Simulation summary

| formula | case | functional | remark | Ga 2p3/2 core ionization energy (relative to the vacuum level of the surface with no adsorbate, calibrated using one experimental peak) [eV] |
|---|---|---|---|---|
| amorphous InGaZnO4 with 6.9 OH per nm² | surface Ga atom (bonded to 4 O, and to C of the adsorbate; 0.9 Å below the adsorbate-free surface's top heavy atom) beside intact adsorbed InCp, coverage 0.86 per nm² | PBEsol ΔSCF on r2SCAN+rVV10 geometries | its lab check passed, but had no case like this; one small patch, and a learned potential made the glass; the surface is metastable, as it has a lower form; partly dissociated, with a bond stretched by over 18%; its calibration, in a metal, may not carry over | 1121.61 |
| GaAs(110) (clean surface) | surface Ga atom (bonded to 3 As, and to O of the adsorbate; 0.5 Å below the adsorbate-free surface's top heavy atom; one of 2 alike) beside the adsorbed product of the step MoO2Cl2 → MoO2Cl* + Cl*, surface concentration Γ = 0.74 nm⁻² | HSE06 ΔSCF on r2SCAN+rVV10 geometries | its lab check passed, but had no case like this; its calibration, in a metal, may not carry over; the product may have lower forms | 1121.93 |